Simulation summary

At the PBE0 level, a complex of a N interstitial defect and a substitutional S impurity at the O site (N_i–S_O) in monoclinic hafnium oxide (remark: S_O–N_i(-3) may not be converged; S_O–N_i can rearrange into a lower defect; a level of S_O–N_i may be missing) shows a metastable transition level ε(3-/2-) measured from the VBM of 3.97 eV.
According to HSE06, a complex of a Cu interstitial defect and a substitutional Ca impurity at the Al site (Cu_i–Ca_Al) in sapphire (alumina) (remark: the host may rearrange around Ca_Al–Cu_i(-2)) has a metastable transition level ε(2-/-) measured from the VBM of 6.96 eV and a metastable transition level ε(2-/-) measured down from the CBM of 1.15 eV.
At the r²SCAN level, a complex of a substitutional N impurity at the O site and a substitutional Cl impurity at the O site (NO–ClO) in monoclinic zirconia [P2_1/c] (remark: Cl_O–N_O(+5) may not be converged) shows a metastable transition level ε(4+/5+) measured from the VBM of 0.66 eV.
According to r²SCAN, a complex of an In vacancy and a substitutional C impurity at the P site (VIn–CP) in indium phosphide (InP) (remark: C_P–v_In(+3) can rearrange into a lower defect; C_P–v_In can rearrange into a lower defect) has a metastable transition level ε(2+/3+) measured from the VBM of -0.16 eV.
According to HSE06, Si on Al's site in wurtzite AlN [P63mc] has a metastable transition level ε(-/0) measured from the VBM of 5.40 eV and a metastable transition level ε(-/0) measured down from the CBM of 0.20 eV.
At the HSE06 level, a complex of a H interstitial defect and a substitutional W impurity at the Hf site (H_i–W_Hf) in HZO (HfZrO4) [Pc] (compositionally ordered alloy) (remark: some electrons of W_Hf–H_i(-5) may be the host's own; W_Hf–H_i(-5) may not be converged; the host may rearrange around W_Hf–H_i(-5)) shows a metastable transition level ε(5-/4-) measured from the VBM of 5.07 eV and a metastable transition level ε(5-/4-) measured down from the CBM of 0.51 eV.
According to HSE06, a complex of a Ga vacancy and a substitutional Al impurity at the Zn site (VGa–AlZn) in IGZO (InGaZnO4) [P2/m] (compositionally ordered alloy) (remark: the host may rearrange around Al_Zn–v_Ga(+1); Al_Zn–v_Ga can rearrange into a lower defect) has a metastable transition level ε(0/+) measured from the VBM of 1.61 eV and a metastable transition level ε(0/+) measured down from the CBM of 1.37 eV.
At the HSE06 level, a complex of a Cu interstitial defect and a substitutional Al impurity at the Si site (Cu_i–Al_Si) in α-quartz silica (remark: the host may rearrange around Al_Si–Cu_i(-2)) shows a metastable transition level ε(2-/-) measured from the VBM of 6.27 eV and a metastable transition level ε(2-/-) measured down from the CBM of 1.51 eV.
At the PBE0 level, a complex of a substitutional Zr impurity at the La site and a substitutional N impurity at the O site (ZrLa–NO) in hexagonal lanthanum oxide shows a metastable transition level ε(3+/4+) measured from the VBM of 1.93 eV, a metastable transition level ε(2+/3+) measured from the VBM of 2.47 eV, a metastable transition level ε(-/0) measured from the VBM of 5.33 eV and a metastable transition level ε(2-/-) measured from the VBM of 5.30 eV.
According to HSE06, a complex of a substitutional F impurity at the O site and a substitutional C impurity at the O site (FO–CO) in bixbyite indium oxide (remark: C_O–F_O(+7) may not be converged) has a metastable transition level ε(6+/7+) measured from the VBM of 1.12 eV and a metastable transition level ε(6+/7+) measured down from the CBM of 1.49 eV.
At the HSE06 level, a complex of an O vacancy and a substitutional Si impurity at the Ga site (VO–SiGa) in monoclinic gallium oxide shows a metastable transition level ε(+/2+) measured from the VBM of 2.15 eV and a metastable transition level ε(+/2+) measured down from the CBM of 2.03 eV.
According to HSE06, a complex of a Se vacancy and a substitutional In impurity at the Zn site (VSe–InZn) in zinc selenide (ZnSe) has a metastable transition level ε(2+/3+) measured from the VBM of 0.39 eV, a metastable transition level ε(2+/3+) measured down from the CBM of 2.02 eV, a metastable transition level ε(+/2+) measured from the VBM of 0.22 eV, a metastable transition level ε(+/2+) measured down from the CBM of 2.20 eV, a metastable transition level ε(0/+) measured from the VBM of 2.14 eV and a metastable transition level ε(0/+) measured down from the CBM of 0.27 eV.
At the HSE06 level, a complex of a substitutional P impurity at the Si site and a substitutional B impurity at the Si site (PSi–BSi) in beta-silicon nitride [P6_3/m] shows a metastable transition level ε(-/0) measured from the VBM of 5.03 eV, a metastable transition level ε(-/0) measured down from the CBM of 0.75 eV, a metastable transition level ε(2-/-) measured from the VBM of 3.82 eV, a metastable transition level ε(2-/-) measured down from the CBM of 1.95 eV, a metastable transition level ε(3-/2-) measured from the VBM of 5.63 eV and a metastable transition level ε(3-/2-) measured down from the CBM of 0.14 eV.
At the PBE0 level, O on the N site (ON) in sinoite (disilicon dinitride oxide) (remark: some electrons of O_N(-3) may be the host's own) shows a metastable transition level ε(3-/2-) measured from the VBM of 6.40 eV.